Computed values

With r2SCAN+rVV10 with HSE06 band edges, we obtain for Pd incorporated on the Bi sublattice (Pd_Bi) in BiSbTe3 (P2/m, no. 10) (chemically ordered alloy, elemental reservoirs (Δμi = 0 for all species)) (remark: an unsure finite-size correction; not checked against measurements) a defect formation energy at mid-gap of 0.76 eV and a q minimizing the formation energy E_f(q) at EF = Eg/2 above the VBM of -1 e.
Calculations on F on Se's site in MgZn3Se4 (P-43m) (an ordered alloy, with the pure elements as reservoirs) with r2SCAN with HSE06 band edges (remark: not checked against measurements) yield a defect formation energy at mid-gap of -1.83 eV and a q minimizing the formation energy E_f(q) at EF = Eg/2 above the VBM of 1 e.
Calculations on Mo incorporated on the Al sublattice (Mo_Al) in ordered Ga0.5Al0.5Sb (P-4m2, no. 115) (chemically ordered alloy, elemental reservoirs (Δμi = 0 for all species)) with r2SCAN+rVV10 with HSE06 band edges (remark: not checked against measurements) yield a defect formation energy at mid-gap of 3.03 eV and a q minimizing the formation energy E_f(q) at EF = Eg/2 above the VBM of 1 e.
With r2SCAN with HSE06 band edges, we obtain for Te incorporated on the Se sublattice (Te_Se) in ordered ZnSe0.25S0.75 (P-43m, no. 215) (chemically ordered alloy, elemental reservoirs (Δμi = 0 for all species)) (remark: not checked against measurements) a defect formation energy at mid-gap of 0.96 eV and a q minimizing the formation energy E_f(q) at EF = Eg/2 above the VBM of 0.00 e.
Calculations on interstitial Ar in MgAl2O4 spinel (Fd-3m) (with the pure elements as reservoirs) with rev-vdW-DF2 with HSE06 band edges (remark: not converged with the cell's size; a lower state may be missing; not checked against measurements) yield a defect formation energy at mid-gap of 8.83 eV and a q minimizing the formation energy E_f(q) at EF = Eg/2 above the VBM of 0.00 e.
Calculations on Ta on Sb's site in stibnite Sb2S3 (Pnma) (on the 4c site with 5 S neighbours at a mean 2.70 Å, with the pure elements as reservoirs) with rev-vdW-DF2 with HSE06 band edges (remark: a lower state may be missing; not checked against measurements) yield a defect formation energy at mid-gap of -1.34 eV and a q minimizing the formation energy E_f(q) at EF = Eg/2 above the VBM of 2 e.
Calculations on Ba incorporated on the Zn sublattice (Ba_Zn) in ordered Mg0.5Zn0.5Se (P-4m2, no. 115) (chemically ordered alloy, elemental reservoirs (Δμi = 0 for all species)) with r2SCAN+rVV10 with HSE06 band edges (remark: not converged with the cell's size; not checked against measurements) yield a defect formation energy at mid-gap of -1.44 eV and a q minimizing the formation energy E_f(q) at EF = Eg/2 above the VBM of 0.00 e.
With r2SCAN+rVV10 with HSE06 band edges, we obtain for Pt at an interstitial site (Pt_i) in rhombohedral bismuth selenide (R-3m, no. 166) (each chemical potential set to the energy per atom of the pure element) (remark: a lower state may be missing; not checked against measurements) a defect formation energy at mid-gap of 1.03 eV and a q minimizing the formation energy E_f(q) at EF = Eg/2 above the VBM of 0.00 e.
Calculations on Re incorporated on the Al sublattice (Re_Al) in zinc blende aluminum antimonide (each chemical potential set to the energy per atom of the pure element) with r2SCAN+rVV10 with HSE06 band edges (remark: not checked against measurements) yield a defect formation energy at mid-gap of 3.96 eV and a q minimizing the formation energy E_f(q) at EF = Eg/2 above the VBM of 0.00 e.
Calculations on Cd on Sr's site in Aurivillius-phase SrBi2Ta2O9 (Cmc21) (with the pure elements as reservoirs) with HSE06 (remark: not checked against measurements) yield a defect formation energy at mid-gap of 4.96 eV, a q minimizing the formation energy E_f(q) at EF = Eg/2 above the VBM of 0.00 e and an E_f(q = 0, EF = E_VBM) of 4.96 eV.
With rev-vdW-DF2 with HSE06 band edges, we obtain for N at an interstitial site (N_i) in zircon-type ZrSiO4 (each chemical potential set to the energy per atom of the pure element) (remark: a lower state may be missing; not checked against measurements) a defect formation energy at mid-gap of 4.76 eV and a q minimizing the formation energy E_f(q) at EF = Eg/2 above the VBM of -1 e.
With HSE06, we obtain for Hf incorporated on the Al sublattice (Hf_Al) in ordered AlSb0.125As0.875 (F-43m, no. 216) (ordered alloy, 16e site, CN = 4 (As), mean bond 2.48 Å, μi set to the pure elemental phases) (remark: a hybrid suits this metal reservoir poorly; not checked against measurements) a defect formation energy at mid-gap of 0.80 eV, a q minimizing the formation energy E_f(q) at EF = Eg/2 above the VBM of 1 e, an E_f(q = +1, EF = E_VBM) of -0.03 eV and an E_f(q = 0, EF = E_VBM) of 1.38 eV.